zirconium titanium tin sulfide (ZrTiSnS6) (P3m1), neutral Sn self-interstitial (Sn_i), 36 atoms per supercell / rVV10 (remark: doubtful: the moment doesn't fit the electron count, so bands are partly filled on this k-mesh) / net spin magnetisation per cell: 0.548 μ_B / highest spin magnetic moment among all atomic sites: 0.043 μ_B
Te2Br (ditellurium bromide) (Pnma), I on the Br site (IBr) (site 2 of 2), substitution level 1/16 / BEEF-vdW / energy of substitution: 0.30 eV
hafnium zirconium niobium nitride (HfZr3NbN5) (Imm2), (010) surface, film 6.8 angstroms in thickness / r2SCAN / density of states N(E) averaged over approximately EF ± 0.2 eV: 0.341 states/eV per atom
Mg4RhPd2Au intermetallic (R-3m), (11-20) surface, film 6.7 angstroms in thickness / PBEsol / vacuum work function: 4.19 eV
strontium lanthanum silver germanide (SrLaAg2Ge2) (P-3m1), neutral vacancy on the Ag sublattice (VAg), 24 atoms per supercell / PBEsol / density of states N(E) averaged over approximately EF ± 0.4 eV: 0.661 states/eV per atom
Hf3Fe2Cu intermetallic (P4/mmm), (110) surface, film 8.7 angstroms in thickness / r2SCAN / density of states N(E) averaged over approximately EF ± 0.2 eV: 0.728 states/eV per atom
Y5LaAsP5 (P1) / PBEsol / density of states N(E) averaged over approximately EF ± 0.4 eV: 0.142 states/eV per atom / alloy formation enthalpy from the C2/m parent compounds LaY5As6 and LaY5P6: 2.113 meV atom⁻¹
Mg6S5Se (C2/m) / r2SCAN / atomic volume: 18.1 Å³/atom